Calculated properties

1. isolated neutral Fe–Ge atom pair, lowest-energy state found, with respect to the isolated atoms: scalar-relativistic CCSD(T) (remark: not checked against measurements) E<sub>int</sub> at R = 0.25 Å 8749.8 eV, E<sub>int</sub> at R = 0.3 Å 5692.9 eV, E<sub>int</sub> at R = 0.35 Å 3916.7 eV, E<sub>int</sub> at R = 0.7 Å 428.9 eV, E<sub>int</sub> at R = 0.8 Å 262.6 eV, E<sub>int</sub> at R = 0.9 Å 160.4 eV
2. gaseous (tert-butylimido)tris(diethylamido)niobium (Nb(NtBu)(NEt2)3), Nb atom (bonded to 4 N), isolated molecule: HSE06 ΔSCF on r²SCAN+rVV10 geometries (remark: its lab check passed, but lacked some of these elements; less sure for a transition metal in a compound) Nb 3d5/2 CLS relative to Nb coordinated to 5 Cl in an isolated NbCl<sub>5</sub> molecule -5.10 eV
3. gas-phase ion-pair formation e⁻ + Si(CH2Ph)Cl3 → SiCl3⁻ + CH2Ph⁺ + e⁻: PBE0-D3(BJ)//ωB97X-D3(BJ) (remark: not checked against measurements) E<sub>th</sub> (thermochemical, 0 K) 7.78 eV
4. SiHSiH* → 2 SiH* on Ru(10-15): harmonic transition-state theory on r²SCAN+rVV10//rev-vdW-DF2 (remark: the same calculation in rev-vdW-DF2 missed its lab check on barriers) common logarithm of the rate constant of the back reaction in s⁻¹ per site, at 300 °C and unit coverages 2.3
5. reaction Ni(dmap)2(g) + 2 SiH4(g) → NiSi2(s) + 2 CH3N(CH3)CH2C(CH3)O(g) + 5 H2(g), dmap: 1-dimethylamino-2-propoxide: r²SCAN+rVV10//rev-vdW-DF2 (remark: this method missed its lab check, putting depositions too far uphill) reaction energy without zero-point or thermal corrections -0.04 eV, Gibbs reaction energy at 200 °C, all gases at 1 bar each -3.32 eV, Gibbs reaction energy at 300 °C, all gases at 1 bar each -3.90 eV, Gibbs reaction energy at 400 °C, all gases at 1 bar each -4.50 eV
6. Ta-site Ti in amorphous Cu<sub>50</sub>Ta<sub>50</sub>, mean of the per-site values: PBEsol on r²SCAN geometries (remark: not checked against measurements; a learned potential made the glass; only 2 sites gave a value; sites were chosen for an easy hop of the host's atom) impurity–vacancy binding energy with a neighboring V_Ta (positive values mean attraction) 0.09 eV, hopping barrier to a neighbouring vacant Ta site 0.18 eV
7. W(110) (bare) against a-Si<sub>3</sub>N<sub>4</sub> terminated by NH<sub>2</sub> at 4.3 per nm² and NH at 4.3 per nm², initial uptake of tetrakis(dimethylamido)hafnium after the inhibitor bis(dimethylamino)dimethylsilane (100 Pa; a full layer wherever it stays), under 10 Pa of precursor: transition-state theory on optB88-vdW//r²SCAN+rVV10 (no better than guessing on published processes) (remark: r2SCAN+rVV10 missed its lab check on sticking probabilities; first steps on ideal surfaces, not a film's selectivity; one patch of a glass that a learned potential made; the slab has a lower form; this approach missed its lab check on selectivity; uptake on W(110) may be too high) log10 of the ratio of the uptake rate on W(110) to that on Si<sub>3</sub>N<sub>4</sub> at 150 °C -19.2, log10 of the ratio of the uptake rate on W(110) to that on Si<sub>3</sub>N<sub>4</sub> at 250 °C -15.9, log10 of the ratio of the uptake rate on W(110) to that on Si<sub>3</sub>N<sub>4</sub> at 350 °C -13.3
8. half-monolayer (2×1) phase of O in triply coordinated sites on Mo(110), As atom (in AsH; bonded to H, and to 3 Mo of the surface) of reacted AsH3 (split into AsH (on Mo) and 2 × H (on Mo)), adsorbed at an areal density of 0.89/nm²: r²SCAN ΔSCF on r²SCAN+rVV10 geometries (remark: not checked against measurements; other products may be lower) shift in As 3d5/2 core ionisation energy (binding energy plus adsorbate-free surface work function) relative to arsenic attached to 3 H in AsH<sub>3</sub> gas -3.56 eV, initial-state contribution to ΔCEBE(As 3d5/2) w.r.t. As bonded to 3 H in an isolated AsH<sub>3</sub> molecule, with the work function φ of the adsorbate-free slab added 0.52 eV, relaxation contribution to the As 3d5/2 chemical shift relative to As bonded to 3 H in the free AsH<sub>3</sub> molecule, after addition of the adsorbate-free substrate's work function -4.08 eV
9. amorphous Ga-Zn oxide (Ga:Zn = 5:1), Ga atom (neighbours O at 1.84, 1.84 and 1.94 Å; nearest metal Ga at 3.01 Å; 1.75 Å from the defect) with the most spin in its sphere at an O vacancy (charge +1; the missing O was bonded to 3 Ga; nearest metals Ga at 1.8 Å, Ga at 1.9 Å, Ga at 2.9 Å, Zn at 3.7 Å and Ga at 3.7 Å): HSE06 on r²SCAN geometries (remark: not checked against measurements; a learned potential made the glass; this method's Ga and In couplings were 30 to 70% too small in two measured radicals; the isotropic part lacks core polarization; this form is never the stable one in HSE06) isotropic component of the ⁶⁹Ga hyperfine coupling tensor 3165 MHz, ⁶⁹Ga hyperfine tensor principal component with the smallest absolute value 3087 MHz, principal value of A(⁶⁹Ga) with the second-largest magnitude 3087 MHz, ⁶⁹Ga hyperfine coupling A<sub>zz</sub> (largest-magnitude principal value) 3321 MHz
10. gaseous xenon difluoride (XeF2), F atom (bonded to Xe; one of 2 alike), free molecule: r²SCAN on r²SCAN+rVV10 geometries Bader charge on F in the ground state -0.60 e, final-state partial charge on F from Bader analysis, including the charge of the core hole 0.05 e
11. zinc-blende GaAs (space group F-43m), vacancy of As next to interstitial H, charge +1, spin 1/2, about Cs symmetry, nucleus: Ga with 3 As at 2.46 to 2.48 Å and 1 H at 2.79 Å, with the most spin: r²SCAN on HSE06 geometries (remark: this charge is never the stable one; the isotropic part lacks core polarization; in a test radical the isotropic part was over 25% off the all-electron value) isotropic hyperfine parameter a(⁶⁹Ga) 1547 MHz, dipolar hyperfine coupling T(⁶⁹Ga) (A∥ = A<sub>iso</sub> + 2T) 72.1 MHz
12. isolated neutral Be–I atom pair, lowest state identified, negative values mean the iodine end is negative: scalar-relativistic r²SCAN dipole moment function μ(R) at R = 0.125 Å 2.93 D, dipole moment function μ(R) at R = 0.15 Å 2.96 D, dipole moment function μ(R) at R = 0.2 Å 2.49 D, dipole moment function μ(R) at R = 0.25 Å -2.77 D, dipole moment function μ(R) at R = 0.35 Å 3.63 D, dipole moment function μ(R) at R = 0.4 Å 3.80 D
13. fluorinated (-111) surface of monoclinic HfO<sub>2</sub> with 18.3 F atoms per nm², reaction Hf* + 4 F* + 2 SiH4(g) → Hf vacancy + HfH2F2(g) + 2 SiH3F(g) at a top Hf atom (originally bonded to already come out onto the surface, 6.3 Å from its site, and has 6 F), rebuilt surface structure, A<sub>cell</sub> = 1.31 nm²: ωB97M-V//r²SCAN+rVV10 (remark: r2SCAN+rVV10 missed its lab check on which materials etch; the surface has many rebuilt forms, and lower ones may exist; the surface is metastable, as it has a lower form) overall reaction energy per removed atom 4.93 eV
14. surface reaction TiCl4* + AlCl2* → AlCl3* + TiCl3* on the Al-terminated γ-TiAl(110) surface: rev-vdW-DF2 (remark: this method puts whole depositions too far uphill) ΔE<sub>rxn</sub> (species adsorbed separately) 0.31 eV
15. amorphous multicomponent oxide with In, Ga and Zn cations in a mole ratio of 2:2:1, In atom (bonded to 6 O at 2.07 to 2.62 Å), defect-free, melt-quenched sample 4: LAK on r²SCAN geometries (remark: such values missed their lab check, which had only other elements; a learned potential made the glass) ¹¹⁵In quadrupolar coupling constant C_Q 205 MHz
16. hydroxylated hexagonal La2O3(0001), with 10.0 OH per nm², reaction O-H* + ZrCp(NMe2)3 → O-Zr(C5H5)(NMe2)2* + HNMe2 (first ligand exchange), 1.20 nm² cell: r²SCAN+rVV10 transition-state Bader charge of the reacting O atom -1.36 e, transition-state Bader charge of the reacting H atom 0.54 e, transition-state Bader charge of the reacting Zr atom 2.37 e, transition-state Bader charge of the reacting N atom -1.22 e